Calculated properties

compound; symmetry; case; method; remark; result; measured
Ru4Pt; P-3m1, No. 164; -; PET-OMat-S (machine-learned potential); -; "GH 111.2 GPa; E_VRH 294.6 GPa; C11 496.3 GPa; C12 179.1 GPa; C13 166.6 GPa; C33 507.2 GPa"; -
GeSiO4; F-43m, No. 216; -; PBE; -; "GH 40.68 GPa; E_VRH 110.2 GPa; C11 154.8 GPa; C12 112.4 GPa; C44 62.87 GPa"; -
cubic BaMoO3; -; -; CHGNet 0.3.0 (machine-learned potential); -; "GH 21.38 GPa; E_VRH 60.44 GPa; C11 132.2 GPa; C12 108.5 GPa; C44 31.73 GPa; Poisson's ratio (Hill) 0.413"; shear modulus 94 GPa (cubic perovskite)
MoCoAl10; R-3; -; MACE-MPA-0 (machine-learned potential); -; "GH 49.96 GPa; E_VRH 131.5 GPa; C11 178.8 GPa; C12 80.59 GPa; C13 87.33 GPa; C33 210.5 GPa"; -
Cd2SeTe; R3m, No. 160; on the lattice of Hg2SeTe; Stillinger-Weber (force field); -; "GH 24.27 GPa; E_VRH 62.12 GPa; C11 81.25 GPa; C12 31.00 GPa; C13 28.31 GPa; C33 85.49 GPa"; -
PtRuGeSi; Pmn21, No. 31; -; MACE-MPA-0 (machine-learned potential); doubtful: it relaxed to a cell whose proportions differ from the given one's by over 8%; "GH 74.30 GPa; E_VRH 195.2 GPa"; -
Ga5AlN6; R3; -; GFN1-xTB (tight binding); -; "GH 52.00 GPa; E_VRH 132.5 GPa; C11 174.4 GPa; C12 64.80 GPa; C13 50.40 GPa; C33 199.2 GPa"; -
Al3BP4; P-43m, No. 215; -; LDA; -; "GH 59.77 GPa; E_VRH 150.5 GPa; C11 160.7 GPa; C12 75.58 GPa; C44 75.04 GPa"; -
ZrGeO4; P2/c; -; rigid-ion Morse (force field); -; "GH 59.68 GPa; E_VRH 163.2 GPa; Poisson's ratio (Hill) 0.367; longitudinal wave speed cL in a polycrystal 7.419 km/s; polycrystalline shear wave velocity 3.399 km/s; Debye temperature derived from elastic moduli 495.3 K"; -
ScAl2InO6; R3, No. 146; -; MACE-MPA-0 (machine-learned potential); -; "GH 96.72 GPa; E_VRH 243.8 GPa; C11 356.2 GPa; C12 151.8 GPa; C13 85.98 GPa; C33 228.1 GPa"; -
Ti2W5; Fmmm; -; PET-MAD-S 1.6 (machine-learned potential); -; "GH 71.88 GPa; E_VRH 191.8 GPa"; -
TiNbCo4Al2; P4/mmm, No. 123; -; PET-OMat-S (machine-learned potential); -; "GH 108.3 GPa; E_VRH 270.5 GPa; C11 325.1 GPa; C12 103.7 GPa; C13 108.7 GPa; C33 319.6 GPa"; -
CaZrO2Se; P4/mmm, No. 123; -; MACE-MPA-0 (machine-learned potential); -; "GH 48.30 GPa; E_VRH 124.5 GPa; C11 250.3 GPa; C12 69.89 GPa; C13 35.26 GPa; C33 143.5 GPa"; -
Ag2CuSn; Pm, No. 6; -; PET-MAD-S 1.6 (machine-learned potential); -; "GH 23.67 GPa; E_VRH 65.29 GPa"; -
Ta10Ge5Si; Fmm2; -; MACE-MPA-0 (machine-learned potential); -; "GH 114.1 GPa; E_VRH 296.7 GPa"; -
YPdSn; F-43m, No. 216; -; MACE-MPA-0 (machine-learned potential); -; "GH 17.98 GPa; E_VRH 49.42 GPa; C11 102.8 GPa; C12 47.02 GPa; C44 13.30 GPa; Poisson's ratio (Hill) 0.374"; -
Al2GaP2As; Cm; -; PET-OMat-S (machine-learned potential); -; "GH 44.15 GPa; E_VRH 110.3 GPa; Poisson's ratio (Hill) 0.249; HV (empirical estimate) 6.667 GPa; longitudinal wave speed cL in a polycrystal 6.317 km/s; polycrystalline shear wave velocity 3.650 km/s"; -
PtPdCo2; Pmmm, No. 47; -; PET-OMat-S (machine-learned potential); -; "GH 88.79 GPa; E_VRH 222.2 GPa; Poisson's ratio (Hill) 0.251; longitudinal wave speed cL in a polycrystal 4.531 km/s; polycrystalline shear wave velocity 2.611 km/s; Debye temperature derived from elastic moduli 363.7 K"; -
PbSrHf2O6; Pmm2, No. 25; -; PBE; -; "GH 60.04 GPa; E_VRH 157.1 GPa; Poisson's ratio (Hill) 0.308; longitudinal wave speed cL in a polycrystal 5.034 km/s; polycrystalline shear wave velocity 2.651 km/s"; -
Cd2MgS2Se; P3m1, No. 156; -; PBE; -; "GH 17.07 GPa; E_VRH 46.05 GPa; C11 78.81 GPa; C12 38.88 GPa; C13 33.97 GPa"; -
In4As3N; P-43m, No. 215; -; PBE; doubtful: differences from other cells or methods may come from unequal k-meshes, smearings or other settings; "GH 24.98 GPa; E_VRH 65.66 GPa; C11 83.17 GPa; C12 46.86 GPa; C44 30.92 GPa"; -
ZnCuIn4O8; F-43m, No. 216; -; MACE-MPA-0 (machine-learned potential); -; "GH 50.37 GPa; E_VRH 132.9 GPa; C11 172.4 GPa; C12 97.37 GPa; C44 61.34 GPa; Poisson's ratio (Hill) 0.319"; -
Al3AsSb2; I-4m2, No. 119; -; PET-MAD-S 1.6 (machine-learned potential); -; "GH 31.93 GPa; E_VRH 80.34 GPa; C11 102.1 GPa; C12 22.01 GPa; C13 41.38 GPa; C33 84.60 GPa"; -
In3GaSb4; P-43m; -; PBE; -; "GH 20.78 GPa; E_VRH 52.79 GPa; C11 57.30 GPa; C12 28.73 GPa; C44 26.72 GPa; Poisson's ratio (Hill) 0.270"; -